{"compound": "CaC2", "space_group": "R-3m, rhombohedral", "method": "DFT-r2SCAN", "E_f [eV atom⁻¹]": -0.09, "experiment": "CaC2 (C11, I4/mmm): formation enthalpy = -59.8 kJ/mol (298 K)"}
{"compound": "CeCs2AsS3Cl2", "space_group": "Pnma, orthorhombic", "method": "r²SCAN+rVV10", "m*_DOS (electrons) [m_e]": 11, "N_c at room temperature [cm⁻³]": 8.9e+20, "energy difference from the first conduction band to the next with the same spin [eV]": 0.00, "ΔE from CBM to opposite-spin CBM [eV]": 0.51, "valence-band density-of-states effective mass [m_e]": 13, "300 K effective density of valence-band states N_V [cm⁻³]": 1.2e+21}
{"compound": "CuPd12Sc3", "space_group": "P4/mmm, tetragonal", "method": "DFT-r2SCAN", "interband contribution to ε_2 at 3 eV": 13, "interband contribution to ε_2 at 5 eV": 7.0}
{"compound": "Ir3ZrB4", "space_group": "P6_3/m, hexagonal", "method": "DFT-r2SCAN", "remark": "metallic, and in good metals electrons carry most of the heat", "ratio of bulk modulus to shear modulus": 2.42, "speed of sound (longitudinal) [km/s]": 5.65, "shear wave velocity [km/s]": 2.92, "v_m [km/s]": 3.27, "Debye temperature (Θ_D) [K]": 437, "minimum lattice thermal conductivity κ_min [W/(m·K)]": 1.3}
{"compound": "PbFe2(AsO4)2(OH)2", "space_group": "C2/m", "method": "r²SCAN+U", "spacing between the uppermost valence band and the next one of like spin [eV]": 0.09}
{"compound": "AgZnPS4", "space_group": "I-4", "method": "r²SCAN shifted to the HSE06 gap", "static index of refraction (electronic only)": 2.31, "ε_∞": 5.33, "index of refraction n for 589 nm light": 2.41, "zero-frequency electronic birefringence Δn(0)": 0.054, "birefringence (λ = 589 nm)": 0.050, "Abbe number (ν_d)": 18}
{"compound": "RuNiFeNb", "space_group": "Pmmm, orthorhombic", "method": "DFT-r2SCAN", "Ru NQCC (absolute value) [MHz]": 68.0, "highest NQR transition frequency for Ru [MHz]": 20.3}
{"compound": "In2Ag4Sr3", "space_group": "C2/m, monoclinic", "method": "DFT-r2SCAN", "interband contribution to ε_2 at 3 eV": 4.3, "interband contribution to ε_2 at 5 eV": 4.3}
{"compound": "RuGd2NaO6", "space_group": "P2_1/c, monoclinic", "method": "DFT-r2SCAN", "m*_h,b [m_e]": 3.0, "m_h at 22° to the (100) plane normal [m_e]": 4.2}
{"compound": "ZnIr2Ni", "space_group": "Cm, monoclinic", "method": "DFT-r2SCAN", "unscreened plasma energy of the conduction electrons [eV]": 4.45, "minimum Drude plasma frequency over polarization directions [eV]": 3.28, "energy of the lowest-lying plasmon [eV]": 15.29, "localised surface plasmon Q factor (−ε_1/ε_2) for 633 nm light": 0.17, "solar-weighted absorptance of an optically thick sample [%]": 33, "luminous transmittance of a 10 nm thick film [%]": 15}
{"compound": "FeBiSrBaO6", "space_group": "F-43m, cubic", "method": "DFT-r2SCAN", "paramagnetic Curie temperature θ_p [K]": -621}
{"compound": "CuAg2NaCl6", "space_group": "P1, triclinic", "method": "DFT-r2SCAN", "m*_DOS (electrons) [m_e]": 4.2, "N_c at room temperature [cm⁻³]": 2.2e+20, "energy difference from the first conduction band to the next with the same spin [eV]": 0.41, "hole effective mass [m_e]": 2.7, "valence-band density-of-states effective mass [m_e]": 4.8, "300 K effective density of valence-band states N_V [cm⁻³]": 2.6e+20}